Computed values

ωB97X-D3(BJ) gives the transition state of the gas-phase protolysis NbF5 + HN(CH3)2 → Nb(N(CH3)2)F4 + HF (singlet path) an incipient H–F bond distance of 0.94 Å and a Mayer bond order of the forming H-F bond of 0.90. transition-state theory on r2SCAN+rVV10 predicts that the reaction Si-OH + NH3 → Si-NH2 + H2O of one molecule with one Si-OH bond in amorphous SiO2 with one OH group to six Si (modelled as Si36O75H6) (at one 1.61 Å bond picked for a low transition state, with the attacked Si bonded to 4 O, and the leaving O to 1 H and 1 Si at an angle of 125° to the bond) (remark: not checked against measurements; the glass is a bond-switching model; other bonds change too; may be several orders of magnitude too high; includes the molecule's move from another atom, where it may react more easily; rough, as the saddle's unstable mode wasn't resolved; no tunnelling or back reaction) has a log10 of the rate constant in s⁻¹ from the pre-reaction complex at 25 °C of -7.8. r2SCAN+rVV10//rev-vdW-DF2 predicts that the reaction Ta(CH3O)3N* → Ta(CH3O)3* + N* on N-terminated ε-TaN(10-11) (remark: this method puts whole depositions too far uphill) has a reaction energy with each species adsorbed separately of 0.89 eV. DD-PBE0 on HSE06 geometries gives a Cl-on-C substitution next to an O interstitial (Cl_C–O_i) in 4H-silicon carbide (4H polytype, charge 0, spin 1/2, on the quasi-cubic site of C, about Cs symmetry, nucleus: Si with 3 C at 1.85 Å, 1 Cl at 2.21 Å and 2 Si at 2.59 Å, with the most spin) a local spin population from Voronoi analysis of 0.322 electrons. r2SCAN predicts that N occupying the oxygen site in underdense a-InGaZnO4 (ρ = 5.53 g cm⁻³) (charge +1, as N bonded to an O, with O bonded to Zn at 1.95 Å, In at 2.12 Å, and N bonded to Zn at 1.96 Å, Zn at 1.98 Å, In at 2.10 Å) (remark: a learned potential made the glass) has an O–N distance of 1.493 Å, a highest harmonic vibrational frequency of the defect atoms (host fixed) of 841 1/cm, a net charge on that O (Bader partitioning) of -0.87 e and a net charge on that N (Bader partitioning) of -0.87 e. transition-state theory on HSE06-D3(BJ)//r2SCAN+rVV10 gives the reaction Ru(acac)2(CO)2 → Ru(acac)2(CO)* + CO (Ru(acac)2(CO)2 = bis(acetylacetonato)dicarbonylruthenium) at a full inhibitor layer of (dimethylamino)trimethylsilane (bound by SiMe3(NMe2) + H* → SiC3H9* + C2H7N; 2.8 per nm²), less one molecule per cell, on amorphous SiO2 with 4.1 OH per nm² (1.45 nm² cell, gas at 10 Pa) (remark: not checked against measurements; an unconfirmed saddle; crowded by its periodic images; one patch of a glass that a learned potential made; the slab has a lower form; with estimated vibrations) a log10 of the rate constant from the adsorbed state in s⁻¹ at 250 °C of -7.3. scalar-relativistic ωB97M-V predicts that an isolated pair of neutral H and C atoms (lowest electronic state found, spin-unrestricted) (remark: unlike r2SCAN's) has an excess of α over β electrons at an interatomic distance of 0.2 Å of 1, an excess of α over β electrons at an interatomic distance of 0.25 Å of 1, an excess of α over β electrons at an interatomic distance of 0.3 Å of 1, an excess of α over β electrons at an interatomic distance of 0.35 Å of 1, an excess of α over β electrons at an interatomic distance of 0.4 Å of 1 and an excess of α over β electrons at an interatomic distance of 0.45 Å of 1. detailed balance with unit sticking on rev-vdW-DF2 gives SiF3I adsorbed on Ru/Si-terminated CsCl-type RuSi(110) (remark: this method missed its lab check on binding energies) a log10 k_des(200 °C) in s⁻¹ of 11.3, a log10 k_des(300 °C) in s⁻¹ of 12.0 and a log10 k_des(400 °C) in s⁻¹ of 12.5. ωB97M-V//ωB97X-D3(BJ) predicts that the gas-phase dissociation SiF2(NHMe)⁻ → SiF2 + NHMe⁻ (remark: not checked against measurements) has a dissociation energy at 0 K of 3.54 eV. r2SCAN gives R3m InGaZnO4 with 11.1% of the Zn atoms replaced by Hf (1.4×10²¹ cm⁻³) (Ga and Zn ordered into separate layers, periodic impurities in the neutral charge state, lattice vectors from r2SCAN before doping, SOC off) (remark: the same calculation in HSE06 missed its lab check) a band-filling shift of the absorption edge for as many electrons in the rigid bands of the dopant-free host of 1.882 eV, an optical effective mass for the same electron doping modeled by a rigid Fermi-level shift in the undoped host of 0.639 m_0 and an unscreened free-carrier plasma energy from rigid filling of the undoped host's conduction bands to the same electron concentration of 2.42 eV. binary-encounter-Bethe (BEB) theory on Hartree-Fock orbitals with an ωB97M-V threshold gives gaseous YI2(OH) (name: hydroxodiiodoyttrium) (remark: not checked against measurements; Hartree-Fock's electronic state may differ from DFT's) a ⟨σ_ion v⟩ for Maxwellian electrons at kT_e = 2 eV of 8.8e-16 m³/s, a ⟨σ_ion v⟩ for Maxwellian electrons at kT_e = 3 eV of 6.3e-15 m³/s, a ⟨σ_ion v⟩ for Maxwellian electrons at kT_e = 5 eV of 3.5e-14 m³/s and a ⟨σ_ion v⟩ for Maxwellian electrons at kT_e = 10 eV of 1.5e-13 m³/s. r2SCAN-D4//ωB97X-D3(BJ) gives the gas-phase dissociative electron attachment e⁻ + MgHCl → MgH + Cl⁻ (remark: not checked against measurements) a thermochemical onset at 0 K of 1.25 eV. r2SCAN on r2SCAN+rVV10 geometries gives the reaction Si-CH3 + H2O → Si-OH + CH4 of one molecule with one Si-CH3 bond in amorphous Si36N22C28H54 (SiCN:H, [H] = 39 at.%) (one bond selected for low ETS, r = 1.87 Å, θ(Si–C–X) = 109°/110°/114°, nearest neighbors of attacked Si: 2 N and 2 C, of leaving C: 3 H and 1 Si) (remark: not checked against measurements; the glass is a bond-switching model) a reactant complex energy with respect to the isolated molecule and the empty glass of -0.40 eV. scalar-relativistic CCSD(T) gives a free pair of neutral cesium and iridium atoms (lowest electronic state found, unrestricted calculation) (remark: unlike r2SCAN's) an excess of α over β electrons at an interatomic distance of 2.2 Å of 0.00. r2SCAN+rVV10 gives the reaction [C5H7O2]* + WF6 → F* + [C5H7O2]WF5* at a full inhibitor layer of acetylacetone (enol) (bound by Hacac → C5H7O2* + ½ H2; 3.4 per nm²), less one molecule per cell, on pristine (100) surface of TiN (lateral cell area: 1.78 nm²) (remark: not checked against measurements; other bonds change too) an energy change of reaction from isolated reactants to adsorbed products of -3.46 eV. PBEsol on HSE06 geometries predicts that an Al monovacancy (V_Al) in aluminum nitride (AlN) (charge 0, spin 3/2, about C3v symmetry, nucleus: N with 3 Al at 1.86 to 1.88 Å, with the most spin, mean of 3 alike) has an isotropic part of the nitrogen-14 hyperfine tensor of 7.54 MHz, a ¹⁴N anisotropic hyperfine constant b (A∥ = a + 2b) of 9.31 MHz, a ¹⁴N nuclear quadrupole coupling constant of 4.00 MHz and a local spin population from Voronoi analysis of 0.630 electrons.